* Nb₃HfP₂ (space group I4mm, no. 107): DFT (r2SCAN) V/N 16.5 Å³ per atom